First-principles data

Q: What does PBE give for the (100) surface of CaBe2Ge2 (P4/nmm) (10.1 Å film)?
A: The mean distance to the closest neighbouring atom is 2.476 angstrom, the extent of the slab's atomic coordinates along the surface normal is 8.398 angstrom and the minimum nearest-neighbour distance is 2.280 angstrom.

Task: estimate the PBE result for the (001) surface of Al2Cu (Immm) (8.3 Å film).
Answer: mean density of states in a window of roughly ±0.2 eV centred on EF 0.272 states/eV per atom

Q: What does PET-OMAD-S (machine-learned potential) give for Mg4Zn2S3Te3 (Cm, no. 8)?
A: The bulk modulus B is 47 GPa.

Q: What does HSE06 give for copper(I) sulfide (P4_32_12, no. 96)?
A: The theoretical bandgap energy is 1.79 eV.
In the lab, Cu2S (chalcocite, orthorhombic) shows a band gap of 1.2 eV (direct).

Q: What does PBEsol give for a (001) thin film of SnGeO4 (thickness ≈ 8 Å, indexed as {101} in the underlying tetragonal cell, S substituted for the outermost O)?
A: The ionization potential is 6.23 eV.

Task: estimate the LDA result for the (100) LaAuSb2 surface (P4/nmm, no. 129) (slab thickness = 4.4 Å) (remark: doubtful).
Answer: work function φ 4.37 eV

Q: What does PBE+D3(BJ) give for a sheet of TaSnSe2S2 (Pm) (2 layers)?
A: The mean density of states in a window of roughly ±0.2 eV centred on EF is 0.380 states/eV per atom.

Task: estimate the r2SCAN result for Pd3Pt2NiSiGe2 (Pm, no. 6).
Answer: atomic volume 14.4 Å^3/atom

Task: estimate the WC result for an ultrathin sheet of GST124 (remark: doubtful).
Answer: ionization potential 4.37 eV

Task: estimate the r2SCAN+rVV10 result for cubic Laves phase CaPd2.
Answer: mean density of states in a window of roughly ±0.4 eV centred on EF 0.457 states/eV per atom

Task: estimate the PBEsol result for the (11-20) CdZnS2 surface (P3m1, no. 156) (slab thickness = 7.9 Å).
Answer: ionization potential 6.14 eV

Task: estimate the PBEsol result for the (11-20) delafossite copper indium oxide surface (slab thickness = 6.6 Å).
Answer: ionization potential 4.75 eV

Task: estimate the PBE+D3 result for a cadmium substitutional on aluminum (Cd_Al) (site 2 of 2) in Al5GaN6 (P31m, no. 157) (20% Cd substitution).
Answer: largest local magnetic moment (spin contribution) 0.158 μB

Task: estimate the PET-OMAD-S+D3(BJ) (machine-learned potential) result for the (100) GeSiO4 surface (P2_1, no. 4) (slab thickness = 4.4 Å).
Answer: surface energy σ 0.60 J/m^2

Q: What does PBE0 give for the (100) KLaTi2O6 surface (I-42m, no. 121) (slab thickness = 10.9 Å)?
A: The ionization potential is 7.56 eV.

Q: What does PBE give for cubic potassium manganese fluoride (remark: not the ground state)?
A: The lattice parameter along the a axis is 4.265 angstrom.
Experimentally, KMnF3 (Pm-3m) has a = 4.19 Å (perovskite, 298 K, cubic or pseudocubic cell).

Q: What does SevenNet-0 (machine-learned potential) give for the (10-10) NiAs-type platinum monobismuthide surface (slab thickness = 7.6 Å)?
A: The surface energy σ is 0.44 J/m^2.

Q: What does WC give for ScBi2SbTe6 (Cm) (remark: doubtful: differences from other cells or methods may come from unequal k-meshes, smearings or other settings)?
A: The average electron effective mass is 0.17 m_e.

Q: What does PBEsol give for the (110) CoNi3B2 surface (Fmm2, no. 42) (slab thickness = 5.4 Å)?
A: The surface energy σ is 2.84 J/m^2.

Q: What does rev-vdW-DF2 give for a neutral selenium vacancy (V_Se) (next to 3 Mo) in WMoSe2Te2 (P3m1, no. 156) (relative to the pure elements, supercell of 24 atoms)?
A: The defect formation enthalpy ΔHf is 3.29 eV.

Q: What does PBEsol give for the (11-20) CaAl2Si2 surface (P-3m1, no. 164) (slab thickness = 6.2 Å)?
A: The mean density of states in a window of roughly ±0.2 eV centred on EF is 0.286 states/eV per atom.

Q: What does PBE give for the (100) α-NbPd3 surface (slab thickness = 5.8 Å)?
A: The work function φ is 4.47 eV.

Q: What does PBEsol give for a neutral interstitial hydrogen atom (H_i) in Rb2MnTe2 (C2/c, no. 15) (30 atoms per supercell) (remark: doubtful: the result may have an error that comes from the set-up or the analysis)?
A: The largest local magnetic moment (spin contribution) is 3.085 μB.

Task: estimate the MACE-MPA-0 (machine-learned potential) result for TiTaNbC3 (I4mm).
Answer: bulk modulus B 323 GPa